Simulation summary

[GGA-PBEsol] trigonal rubidium lithium chromium bromide Rb2LiCrBr6 (10-10) in P-3m1, film thickness 12.6 Å: conduction band minimum below the vacuum level = 3.73 eV
[HSE] rhombohedral calcium tantalum nitride CaTaN2 (11-20) in R-3m, film thickness 9.4 Å: work function φ = 2.30 eV
[HSE] trigonal calcium platinum germanide CaPtGe in P31m, neutral missing Pt atom (next to 3 Ca and 6 Ge), 27 atoms/cell: near-Fermi-level density of states (DOS, window half-width ≈ 0.4 eV) = 0.430 states/eV per atom
[GGA-PBEsol] hexagonal Mn3Ga intermetallic in P63/mmc, (10-10) surface plane, film thickness 4.4 Å (remark: not the ground state; doubtful): near-Fermi-level density of states (DOS, window half-width ≈ 0.2 eV) = 0.811 states/eV per atom, spin polarization near the Fermi level = -46.28 %, max. atomic spin moment ms = 2.186 μB
[DFT-LDA] ZrNbTiGe2 in Cmmm: near-Fermi-level density of states (DOS, window half-width ≈ 0.4 eV) = 0.665 states/eV per atom
[DFT-LDA] rhombohedral manganese gold nitride Mn2AuN in R-3m: net magnetization = 1.09 μ_B/atom
[r²SCAN] CuInCr4S8 in F-43m, Cl substituting for S (next to 3 Cr and 1 In), 1 in 16: substitution energy E_sub = 0.58 eV
[PBEsol+D3] trigonal lanthanum silver antimonide LaAg3Sb2 (10-10) in P-3m1, film thickness 8.0 Å: calculated VBM–CBM gap = 0.00 eV